Calculated properties

| Formula | Symmetry | System | Theory | Remark | Result |
|---|---|---|---|---|---|
| amorphous oxide of Ga and Zn in the atomic ratio 1:1 | - | O atom (bonded to 3 Ga; 3.65 Å from the defect) at interstitial H (charge +1; as a hydroxyl; nearest metals Zn at 2.3 Å, Ga at 2.3 Å, Zn at 2.4 Å, Ga at 2.6 Å and Ga at 2.6 Å) | DFT (r2SCAN) | not checked against measurements; a learned potential made the glass; without the cell's charged background, about 0.2 eV higher per unit of positive charge; with the core hole its sign may differ | initial-state O 1s binding-energy shift (relative to its element's mean in the defect-free film) 0.51 eV; initial-state O 1s binding-energy shift (relative to the same atom without the defect) 0.11 eV |
| SiH$_{3}$Cl* → SiH$_{3}$* + Cl*, Ni/Si-terminated NiSi(111), 1.9 Me-amd nm⁻² precoverage | - | 1.54 nm² cell, Me-amd: N,N'-dimethylacetamidinate | optB88-vdW//rev-vdW-DF2 | not checked against measurements; an adsorbed state may be short-lived; the layer rearranges into a higher form than its reference, and a lower one may exist; the search may have missed a lower arrangement of the layer | reaction energy (each species adsorbed separately) -0.81 eV |
| HfZrO$_{4}$ | Pc | $\mathrm{O_{i}}$, total magnetic moment 1 μB for q = -1 and 0 μB for q = -2 | hybrid DFT (HSE06) | one charge is never the lowest (negative U); such energies were too low in their lab check | vertical emission energy if radiative (electron capture at charge -1) 2.02 eV; vertical photoionization energy (electron release from charge -2) 5.33 eV |
| amorphous In-Ga-Zn oxide (In:Ga:Zn = 3:2:1) | - | O atom (neighbours Ga at 1.81 Å (which has 4 O), In at 2.10 Å (5 O), In at 2.18 Å (5 O), In at 2.61 Å (6 O)), defect-free, quenched sample 1, 1 eV broadening, energy scale calibrated to ZnO's measured peak | LAK with a full core hole on r2SCAN geometries | not checked against measurements; a learned potential made the glass | peak cross-section of the O K-edge absorption (1st of 4 peaks) 1.21 Mb; peak cross-section of the O K-edge absorption (2nd of 4 peaks) 0.72 Mb; peak cross-section of the O K-edge absorption (3rd of 4 peaks) 0.56 Mb; peak cross-section of the O K-edge absorption (4th of 4 peaks) 0.48 Mb |
| β-Si3N4(0001) with 6.0 NH2 and 6.0 NH per nm² | - | band of the wag of NH2 bonded to Hf and Si (the 3rd highest in wavenumber of 3 such; one mode per cell) at the reacting site after the step N-HfCl3* + N2H4 → N-HfCl2(NHNH2)* + HCl (earlier: HfCl4 binds at N-H and loses Cl as HCl), 1.5 nm² cell | r2SCAN+rVV10 | such values missed their lab check in r2SCAN+rVV10; the product may have lower forms; less sure, as it couples to atoms that were held | harmonic wavenumber 751 cm-1; harmonic wavenumber with D in place of H 577 cm-1 |
| HfN | Fm-3m | Ir migration by the vacancy mechanism, on Hf's site, paired with a vacancy of Hf, rich limits set by the pure elements or spontaneous vacancies, ignoring other compounds | DFT (r2SCAN) | this method missed its lab check; diffusion in real samples may be far faster | activation energy of diffusion with equilibrium vacancies (Hf-rich) 3.64 eV; activation energy of diffusion with equilibrium vacancies (N-rich) 2.76 eV |
| cluster of 2 Pt atoms on the bare RuAl(110) surface | - | adsorption only, no surface reaction | r2SCAN+rVV10 | this method missed its lab check; the program warned about an electronic state; the slab's magnetism may be an artefact | energy of the heaped or upright form less the flat-lying form 3.07 eV |
| aqueous NH$_{2}$O⁻ cleavage of the Si-As bond of the SiH$_{2}$(OH)-AsH$_{2}$ cluster, a model of arsenic-doped silicon | - | associative pathway, 3 additional explicit waters, etchant concentration 1 mol/L | r2SCAN-D4/SMD//B3LYP-D4 | this method missed its lab check; in ωB97M-V/SMD it lies below a neighboring minimum, so is no barrier from that side | Gibbs energy of the second transition state relative to the separated reactants (Si-As breaks, 25 °C) -5.5 kJ/mol |
| a-In–Ga–Zn–O with cation ratio In:Ga:Zn = 4:2:3 | - | O atom (bonded to 3 In; 2.90 Å from the defect) at an O vacancy with one H 2.8 Å away (charge -1; as H on metal; the missing O was bonded to 3 In; the metals nearest to the vacant site are In at 1.9 Å, In at 2.0 Å, In at 2.5 Å, In at 3.1 Å and In at 3.2 Å) | LAK on r2SCAN geometries | such values missed their lab check; a learned potential made the glass; metals trap two of the electrons, and in HSE06 such forms are almost never as stable as charge +1 | quadrupole coupling C_Q of ¹⁷O 4.75 MHz |
| (OH + H)/AlN(10$\bar{1}$0) at full coverage (one OH atop each surface Al, one H atop each surface N) | - | band of the N-H stretch of weakly hydrogen-bonded NH bonded to three Al (the lower in wavenumber of 2 such; one mode per cell) at the reacting site after the step O-H* + MoO2Cl2 → O-MoO2Cl* + HCl, cell area 0.9 nm² | DFT (PBEsol) | the product may have lower forms | mean length of the stretching bonds 1.040 Å |
| gaseous TaCl2I3 | - | - | ωB97X-D3(BJ) | - | dipole moment 0.02 D |
| AuAl2 | Fm-3m | He trapped at a vacancy of Al | DFT (r2SCAN) | not checked against measurements; a site further from the vacancy may bind it more | log10 of the vacancies per host atom needed to trap half of the He (100 °C) -1.7; log10 of the vacancies per host atom needed to trap half of the He (400 °C) -1.5; log10 of the vacancies per host atom needed to trap half of the He (800 °C) -1.4 |
| bare Ta(110) | - | surface Ta atom (bonded to 10 Ta, and to Al of the adsorbate; level with the adsorbate-free surface's top heavy atom) beside reacted AlMe3 (split into C2H5Al (on Ta), H (on Ta) and CH3 (on Ta)), coverage 0.81 per nm² | r2SCAN+rVV10 | other products may be lower | shortest bond length Ta-Ta 2.73 Å; longest bond length Ta-Ta 3.38 Å; bond length Ta-Al (to the adsorbate) 2.69 Å |
| polar Pca2₁ Hf$_{0.5}$Zr$_{0.5}$O$_{2}$ containing Gd on 12.5% of cation sites together with compensating O-site vacancies on 3.12% of O sites | - | epitaxially strained to the (111) plane of the polar phase at 0% biaxial strain, in its own lowest-energy orientation, single Hf$_{14}$Zr$_{14}$Gd$_{4}$O$_{62}$ SQS | DFT (PBEsol) | not checked against measurements; 4f levels left out | computed band gap (counting any defect levels) 3.72 eV |
| Ta4N5 | I4/m | interstitial C, most stable site, C next to 1 N, host N displaced off the lattice sites | DFT (r2SCAN) | - | shortest C-N distance 1.51 Å; distance of C from the nearest ideal N site (a vacated one) 0.72 Å |
| beta-Ga$_{2}$O$_{3}$ (010) (clean surface) | - | surface Ga atom (bonded to 3 O, and to Cl of the adsorbate; 0.2 Å below the adsorbate-free surface's top heavy atom; one of 2 alike) beside reacted BCl3 (split into BCl2 (on Ga and O) and Cl (on Ga)), 0.73 nm⁻² coverage | HSE06 ΔSCF on r2SCAN+rVV10 geometries | its lab check passed, but had no case like this; the surface is metastable, as it has a lower form; its calibration, in a metal, may not carry over; other products may be lower | core-level Ga 2p3/2 binding energy (from the vacuum level of the adsorbate-free surface, calibrated to one measured line) 1123.29 eV |
| 4H-SiC (P63mc) with Mn on 6.25% of the C sites (3.0×10²¹ cm⁻³) | - | periodic array of neutral dopants, site beside 4 Si (hexagonal), at the undoped r2SCAN lattice, site symmetry m, no spin-orbit coupling | LAK on r2SCAN geometries | not checked against measurements; another form is close in energy, and other methods may prefer it | computed mean energy of the lowest minority-spin impurity band in the gap (above the valence band edge) 0.23 eV; computed bottom of the lowest minority-spin impurity band in the gap (above the valence band edge) -0.20 eV; computed top of the lowest minority-spin impurity band in the gap (above the valence band edge) 0.50 eV; filling of the lowest minority-spin impurity band in the gap 100 %; share on Mn of the lowest minority-spin impurity band in the gap 49 %; share on Mn's neighbors of the lowest minority-spin impurity band in the gap 22 % |
| initially clean Ge(100)-p(2×2) with buckled dimers after adsorption of 9.4 I atoms per nm² | - | removal of one surface atom as GeI4(g), 1.28 nm² surface cell | HSE06//r2SCAN+rVV10 | not checked against measurements; a rebuilt layer, which a real surface needn't reach; an upper bound | removal energy (at the easiest site found, with any ligands taken from the surface) 0.41 eV |
| MoBr$_{4}$* + H* → MoBr$_{3}$* + HBr* on the Si-terminated (10$\bar{1}$1) surface of hexagonal MoSi$_{2}$ | - | - | harmonic transition-state theory on rev-vdW-DF2 | this method missed its lab check on barriers; the surface itself rearranges; only an estimate, as no saddle converged; further bonds break past the saddle | log10 of the forward rate constant in s⁻¹ (200 °C, per site at unit coverages) -2.6; log10 of the forward rate constant in s⁻¹ (300 °C, per site at unit coverages) 0.4; log10 of the forward rate constant in s⁻¹ (400 °C, per site at unit coverages) 2.5; log10 of the backward rate constant in s⁻¹ (300 °C, per site at unit coverages) 8.2 |
| amorphous oxide of Ga and Zn in the atomic ratio 2:1 | - | O atom (neighbours Ga at 1.86 Å (which has 4 O), Zn at 2.00 Å (4 O), Zn at 2.01 Å (4 O), Zn at 2.15 Å (4 O)), quenched configuration 8, free of defects, after an energy-lowering rearrangement, broadening width 1 eV, measured ZnO peak used as the energy calibration standard | LAK with a full core hole on r2SCAN geometries | such values missed their lab check; a learned potential made the glass | onset of the O K-edge absorption (where the cross-section reaches 0.25 Mb) 532.72 eV; centroid of the O K-edge absorption (over 528 to 548 eV) 538.43 eV; peak energy of the O K-edge absorption (the only peak) 537.1 eV |
| initially bare Ag(111), after adsorbing 6.9 S per nm² | - | reaction S(g) → S(surface), 0.86 nm² cell | rev-vdW-DF2//r2SCAN+rVV10 | r2SCAN+rVV10 missed its lab check; a rebuilt layer, which a real surface needn't reach | mean reaction energy (from zero up to this coverage) -3.63 eV |
| NH$_{3}$-aided breaking of the Si-H bond of Si(OH)$_{3}$-H by H2O under aqueous conditions | - | associative pathway, 3 additional explicit waters, etchant concentration 1 mol/L | LC-ωPBE-D3(BJ)/SMD//B3LYP-D4 | this method missed its lab check | Gibbs energy barrier at 25 °C (largest rise from the reactants or any minimum reached first) 78.3 kJ/mol; log10 of the Eyring rate per bond in s⁻¹ (25 °C, 1 mol/L of etchant) -0.9 |
| amorphous Ga-Zn oxide (Ga:Zn = 5:1) | - | O atom (bonded to 3 Ga; 2.90 Å from the defect) at interstitial H (charge -1; as a hydroxyl; nearest metals Zn at 2.3 Å, Ga at 2.3 Å, Ga at 2.4 Å, Ga at 2.7 Å and Ga at 3.0 Å) | DFT (r2SCAN) | such values missed their lab check; a learned potential made the glass; metals trap two of the electrons; includes a lasting rearrangement of the glass | quadrupole coupling C_Q of ¹⁷O 5.98 MHz; field-gradient asymmetry η 0.10 |
| silicon diffusion in the Cu lattice | - | - | DFT (PBEsol) | the same calculation in r2SCAN missed its lab check | energy of the substitutional Si above the most stable state of Si there 0.00 eV; energy of the pair of substitutional Si and a vacancy on Cu sites above the most stable state of Si there 1.14 eV |